Computed values

With a mean-field microkinetic model on rev-vdW-DF2 (worse than guessing on published processes), we obtain for thermal ALD of Ru films on a Ru(10-15) substrate by alternating pulses of Ru(η4-C4H6)(η6-C6H5Et) and H$_{2}$O (doses: 10 Pa for 2 s then 100 Pa for 10 s, with 5 s purges, PhEt: ethylbenzene) (remark: this model missed its lab check; every site acts as a step edge in the model; the precursor already loosens a ligand as it lands; the model has no sink for the precursor's carbon, so any that stays limits growth; by-products leave only because the model's crowding weakens their binding; self-limited growth) a net Ru growth per cycle (200 °C) of 0.47 atoms/nm², a net Ru growth per cycle (300 °C) of 4.3 atoms/nm² and a net Ru growth per cycle (400 °C) of 3.8 atoms/nm².
With a mean-field microkinetic model on r2SCAN+rVV10//rev-vdW-DF2 (worse than guessing on published processes), we obtain for the Ru$_{3}$(CO)$_{12}$ → SiCl$_{4}$ → H$_{2}$ thermal ALD cycle for RuSi on the Ru/Si-terminated RuSi(110) substrate (CsCl structure type) (doses: 10 Pa for 2 s then 100 Pa for 10 s then 100 Pa for 10 s, with 5 s purges) (remark: this model missed its lab check; growth from the precursor alone may be false; the model has no sink for the precursor's carbon, so any that stays limits growth; unlimited, CVD-like growth from an endless supply of gas, off the film's composition, with solid C favoured) a net Ru growth per cycle (200 °C) of 110 atoms/nm², a net Si growth per cycle (200 °C) of 1.4 atoms/nm², a net Ru growth per cycle (400 °C) of 220000 atoms/nm² and a net Si growth per cycle (400 °C) of 1.1 atoms/nm².